* SiFCH3 adsorbed on Ir(111): r²SCAN+rVV10//rev-vdW-DF2 (remark: the same calculation in rev-vdW-DF2 missed its lab check) formation energy (against CH4(g), SiH4(g), HF(g) and H2(g)) -3.22 eV
* amorphous In-Ga oxide (In:Ga = 3:1), In atom (neighbours O at 2.09, 2.14, 2.14, 2.18, 2.19 and 2.47 Å; nearest metal In at 3.24 Å; 4.74 Å from the defect) at an O vacancy holding one H (charge 0; as H on metal; the missing O was bonded to 2 In and 1 Ga; nearest metals In at 2.0 Å, In at 2.1 Å, In at 3.4 Å, In at 3.5 Å and In at 3.7 Å): HSE06 on r²SCAN geometries (remark: not checked against measurements; a learned potential made the glass; this method's Ga and In couplings were 30 to 70% too small in two measured radicals; the isotropic part lacks core polarization; this form is never the stable one in HSE06) isotropic ¹¹⁵In hyperfine coupling 48.5 MHz, principal ¹¹⁵In hyperfine value (smallest in size) 45.3 MHz, principal ¹¹⁵In hyperfine value (middle in size) 45.9 MHz, principal ¹¹⁵In hyperfine value (largest in size) 54.2 MHz
* freestanding (100)-oriented nonpolar Pbcn Hf₀.₅Zr₀.₅O₂ thin film with a thickness of 6 cation layers, (hkl) in the 4.9 × 5.7 × 5.2 Å cell setting, Hf/Zr ordered in alternate planes, in-plane εxx = εyy = -1.5%, no adsorbates: r²SCAN+rVV10 (remark: not checked against measurements; it may have no barrier to the lower form; only metastable) mean cation Bader charge in cation layer 1 (counted from the face with the higher vacuum level) 2.57 e, mean cation Bader charge in cation layer 2 (counted from the face with the higher vacuum level) 2.65 e, mean cation Bader charge in cation layer 3 (counted from the face with the higher vacuum level) 2.67 e, mean cation Bader charge in cation layer 4 (counted from the face with the higher vacuum level) 2.68 e, mean cation Bader charge in cation layer 5 (counted from the face with the higher vacuum level) 2.66 e, mean cation Bader charge in cation layer 6 (counted from the face with the higher vacuum level) 2.56 e
* the reaction CH3CHCH2N(CH3)CH3* → CH3CHCH2* + N(CH3)2* on Al-terminated θ-CuAl2(001): optB88-vdW//rev-vdW-DF2 (remark: not checked against measurements) reaction energy (each species adsorbed separately) -0.35 eV
* hexagonal TaN (space group P-6m2), WC prototype, [2-1-10] compression, all other stresses zero: DFT-r2SCAN (remark: past the first instability in r2SCAN) shortest Ta-N distance (among the unstrained crystal's neighbours, at the highest stress) 2.12 Å, longest Ta-N distance (among the unstrained crystal's neighbours, at the highest stress) 2.29 Å
* the gas-phase reaction Mo(OMe)6 + NH3 → Mo(NH2)(OMe)5 + MeOH: ωB97M(2)//PBE0-D3(BJ) (remark: not checked against measurements; the barrier from the reactants' complex may be much higher) activation enthalpy at 298 K (one step, from separated reactants) 79.9 kJ/mol
* bare (111)-oriented rhodium surface, surface Rh atom (bonded to 2 H and 9 Rh; 0.1 Å above the adsorbate-free surface's top heavy atom; one of 6 alike) beside reacted trisilylamine (split into H3NSi3 (on Rh) and 6 × H (on Rh)), θ = 1.01 nm⁻²: PBEsol ΔSCF on r²SCAN+rVV10 geometries (remark: its lab check passed, but had no case like this; other products may be lower) core-level Rh 3d5/2 binding energy (from the Fermi level, calibrated to one measured line) 306.81 eV, core-level Rh 3d5/2 binding-energy shift (relative to the substrate's own line) -0.40 eV
* gaseous CCl4, name: carbon tetrachloride: PBE0-D3(BJ)//ωB97X-D3(BJ) vertical ionization energy 11.09 eV
* hydroxylated anatase TiO₂(001) carrying 4.7 singly coordinated OH per nm², etch step *Ti + *OH + HF(g) + H2O(g) → *Ti-F + H2O(g) + H2O(g) (HF turning OH into H2O, with H2O as the proton's relay), 1.28 nm² surface cell: transition-state theory on r²SCAN+rVV10 (remark: not checked against measurements; the products lie above the transition state) log10 of the rate constant of crossing the barrier in s⁻¹ (from the adsorbed state, 25 °C) 4.3, log10 of the rate constant of crossing the barrier in s⁻¹ (from the adsorbed state, 250 °C) 7.7, log10 of the rate constant of crossing the barrier in s⁻¹ (from the adsorbed state, 600 °C) 9.6
* amorphous Ta2O5, reaction Ta-O + NH3 → Ta-NH2 + H-O of one molecule with one Ta-O bond, at one 1.92 Å bond picked for a low product, with the attacked Ta bonded to 5 O, and the leaving O to 2 Ta at an angle of 153° to the bond: r²SCAN on r²SCAN+rVV10 geometries (remark: not checked against measurements; a learned potential made the glass; the search is unsure in glasses with a metal) energy of the molecule beside the bond before it reacts (relative to the free gas and the empty glass) -0.49 eV
* amorphous phase of In-Ga-Zn-O with 3:1:1 cation stoichiometry, O atom (neighbours In at 2.06 Å (which has 6 O), In at 2.15 Å (5 O), In at 2.19 Å (5 O)), no defects, quench #2: r²SCAN ΔSCF (remark: not checked against measurements; a learned potential made the glass) core-level O 1s binding-energy shift (relative to its element's mean in the defect-free film) -0.56 eV
* amorphous SiO2 with 4.1 OH per nm², reaction Mo(CO)6 → Mo(CO)5* + CO at a full inhibitor layer of butyltrihydroxysilane (bound by Si(nBu)(OH)3 + H* → SiC4H11O2* + H2O; 2.8 per nm²), 1.45 nm² cell, gas at 10 Pa: transition-state theory on ωB97M-V//r²SCAN+rVV10 (remark: not checked against measurements; from a constrained structure, not a true saddle; one patch of a glass that a learned potential made; the slab has a lower form; with estimated vibrations) log10 of the rate constant of the reaction from the adsorbed state in s⁻¹ (250 °C) -3.3
* monoclinic CuAl (space group C2/m), Cu vacancy, Cu 4i site having Al as its 1NN at 2.49 Å, cell setting with β = 125°: RPBE + dilute-defect thermodynamics (remark: not checked against measurements) effective formation energy at low temperature (stoichiometric crystal) 0.36 eV
* one Sr atom on suspended graphene with a hexa-vacancy comprising one hexagonal ring: r²SCAN+rVV10 (remark: this method missed its lab check) binding energy (at its deepest site, against the free atom, positive if bound) 6.49 eV, energy relative to bulk Sr (at its deepest site) -4.51 eV, energy relative to an adatom on the pristine sheet (at its deepest site) -5.24 eV
* intermediate in the aqueous cleavage of the Si-N bond of Si(OH)3-NHSiH3 (a cluster model of silicon nitride) by HF with H3O⁺, 3 further explicit waters, etchant at 1 mol/L, its parts already together, associative path; at this point: adduct: ωB97M-V/SMD//B3LYP-D4 Si-N Wiberg bond order (bond to the leaving group) 0.43, intrinsic atomic orbital charge on the central Si 1.91 e, intrinsic atomic orbital charge on the leaving N -0.94 e, Si-F Wiberg bond order (new bond) 0.53
* gas-phase ion-pair formation e⁻ + ZrCl(NMe2) → Zr(NMe2)⁺ (rearranged) + Cl⁻ + e⁻: B2GP-PLYP-D3(BJ)//ωB97X-D3(BJ) (remark: not checked against measurements; a ground state's spin is unsure) thermochemical threshold energy at 0 K 7.41 eV